DFT results

We ran HSE06 hybrid DFT on nitrogen incorporated in place of oxygen in an amorphous Ga-Zn-O network (Ga-to-Zn ratio of 5 to 1) (O site originally coordinated by three Ga atoms at 1.84, 1.92 and 1.96 Å) (remark: a learned potential made the glass; not checked against measurements, and a related check on crystals missed; one site in one model) and found that its (+1/-1) level relative to the valence band maximum is 2.03 eV.